DFT results

CdSbO2Cl (space group P21/m), (010) surface, 12.0 Å film / LDA / VBM depth below vacuum: 6.07 eV
rhombohedral HfTeH2 (space group R3m, No. 160), (11-20) surface, 10.6 Å thick film / WC / VBM depth below vacuum: 4.81 eV